Computed values

With r2SCAN, we obtain for K at the vanadium position in trigonal NV₂ [P3̄1m] (remark: not checked against measurements) a dissolution energy of K with elemental bulk K and V as reference states of 7.18 eV.
Calculations on Ca on Au's site in AuAl2 [Fm-3m] (rich limits set by the pure elements or spontaneous vacancies, ignoring other compounds) with RPBE on r2SCAN geometries (remark: not checked against measurements) yield a Ca impurity formation energy in the Au-rich limit, referenced to bulk Ca of 3.36 eV and a Ca impurity formation energy in the Al-rich limit, referenced to bulk Ca of 2.11 eV.
With r2SCAN+rVV10 on rescaled r2SCAN geometries, we obtain for P in an interstitial position in hexagonal CW [P6̄m2] (ground-state site, P source: PH₃, by-product: H₂) (remark: not checked against measurements; the small cell strains the interstitial, raising its energy) a dissolution energy neglecting zero-point vibrations of 5.89 eV and a ZPE-corrected solution energy (ZPE from r2SCAN) of 5.74 eV.
With rev-vdW-DF2 on r2SCAN+rVV10 geometries, we obtain for one H2O molecule in a-Na₂Si₂O₅ (lowest-energy solute site in one amorphous cell, centred 1.88 Å from the nearest atom of the solute-free host, minimum solute–host separation r(H–O) = 1.55 Å) (remark: not checked against measurements; a learned potential made the glass; bonds of the glass change; for the intact gas, which may also react with the glass) an insertion energy (from the gas phase, negative when bound) of -1.03 eV.
With r2SCAN, we obtain for interstitial Ga in MoN [Pnma] (remark: not checked against measurements; the perfect host can distort, which makes this less sure; it pushes an atom of N off its site) a heat of solution of Ga from bulk gallium of 7.78 eV.
With optB86b-vdW on r2SCAN geometries, we obtain for Cu at the Nb position in tetragonal Al₃Nb [I4/mmm] (remark: not checked against measurements) a dissolution energy of Cu with elemental bulk Cu and Nb as reference states of 2.23 eV.
With r2SCAN, we obtain for Au at the Ru position in cubic RuSi [Pm3̄m] (rich limits from the elemental reference phases or the onset of spontaneous vacancy formation, neglecting secondary compound phases) (remark: not checked against measurements; may not be converged with the cell's size) an Au impurity formation energy in the Ru-rich limit, referenced to bulk Au of 3.00 eV and an Au impurity formation energy in the Si-rich limit, referenced to bulk Au of 2.73 eV.
With RPBE on r2SCAN geometries, we obtain for Au at the Al position in cubic Al₂Pt [Fm3̄m] (rich limits from the elemental reference phases or the onset of spontaneous vacancy formation, neglecting secondary compound phases) (remark: not checked against measurements) an Au impurity formation energy in the Pt-rich limit, referenced to bulk Au of -0.10 eV and an Au impurity formation energy in the Al-rich limit, referenced to bulk Au of 1.22 eV.
Calculations on an Ir atom inserted into amorphous TiO₂ (q = +1 e, Fermi level in mid-gap, arithmetic mean over the global-minimum sites of the cells) with HSE06 on r2SCAN geometries (remark: not checked against measurements; a learned potential made the glass) yield a solution energy relative to a free iridium atom of -5.25 eV.
Calculations on an Ir atom inserted into amorphous Sc₂O₃ (q = -1 e, Fermi level in mid-gap, arithmetic mean over the global-minimum sites of the cells) with PBEsol on r2SCAN geometries (remark: not checked against measurements; a learned potential made the glass) yield a heat of solution relative to bulk Ir of 3.76 eV and a solution energy relative to a free iridium atom of -4.62 eV.
Calculations on Y at the Ta position in tetragonal N₅Ta₄ [I4/m] with RPBE on r2SCAN geometries (remark: not checked against measurements) yield a dissolution energy of Y with elemental bulk Y and Ta as reference states of -0.33 eV.
Calculations on an Ir atom inserted into amorphous La₂Si₂O₇ (q = -1 e, Fermi level in mid-gap, arithmetic mean over the global-minimum sites of the cells) with r2SCAN (remark: not checked against measurements; a learned potential made the glass) yield a heat of solution relative to bulk Ir of 3.85 eV and a solution energy relative to a free iridium atom of -3.26 eV.
Calculations on Au on Al's site in Ni2Al3 [P-3m1] (the lowest of the inequivalent sites, rich limits set by the pure elements or spontaneous vacancies, ignoring other compounds) with r2SCAN (remark: not checked against measurements) yield an Au impurity formation energy in the Ni-rich limit, referenced to bulk Au of 0.12 eV and an Au impurity formation energy in the Al-rich limit, referenced to bulk Au of 1.19 eV.
Calculations on an extra Mo atom in amorphous Zn2SiO4 (charge 0, mean over cells' lowest sites) with PBEsol on r2SCAN geometries (remark: not checked against measurements; a learned potential made the glass; charge or spin leaves the guest in some cells; an electronic state is unsure; this method may prefer other sites) yield a heat of solution relative to bulk Mo of 2.66 eV.
With r2SCAN, we obtain for Fe at the Al position in tetragonal AlN₂Ti [I4₁/amd] (ordered alloy) (remark: not checked against measurements) a dissolution energy of Fe with elemental bulk Fe and Al as reference states of 1.83 eV.
Calculations on one Kr atom in organosilicate glass (SiCOH) with CH3/Si = 1 (Si₂₂C₂₂O₃₃H₆₆ model) (lowest-energy solute site in one amorphous cell, centred 2.14 Å from the nearest atom of the solute-free host, minimum solute–host separation r(Kr–H) = 2.91 Å) with r2SCAN+rVV10 (remark: not checked against measurements; the glass is a bond-switching model) yield an insertion energy (from the gas phase, negative when bound) of -0.20 eV and a zero-point vibrational energy (ZPVE) correction to the solution energy of 0.01 eV.